wurtzite Al₀.₆₇Sc₀.₃₃N(0001) film sandwiched between Ti-terminated TiN(111) electrodes under short-circuit conditions, 8 cation planes thick, ordered alloy with zigzag chains of the rarer cation, rock-salt TiN strained to fit the film, abrupt single-domain model, polarized from bottom to top, with one added N atom in the layer of cation plane 4 from the bottom, one per 55 Å², neutral cell, planes counted from the interface that the polarization points away from by r2SCAN+rVV10 (remark: not checked against measurements; the electrode is strained by up to 5.6%) → defect-induced band shift relative to the Fermi level in cation plane 7 0.29 eV, defect-induced band shift relative to the Fermi level in cation plane 8 0.13 eV